crystal & system & functional & remark & net charge of the adsorbed species by Bader analysis [e] & work function change upon adsorption, ΔΦ [eV] & highest harmonic vibrational frequency of the adsorbate [cm^-1] \\
\hline
Rh(acac)(cod) adsorbed on Rh(111) precovered with 7.6 O per nm² & 1.57 nm² cell, acac: acetylacetonate, cod: 1,5-cyclooctadiene & rev-vdW-DF2 & the layer rearranges into a higher form than its reference, and a lower one may exist; the layer has a lower arrangement that the search missed; the search may have missed a lower arrangement of the layer & 0.58 & -1.72 & 3066 \\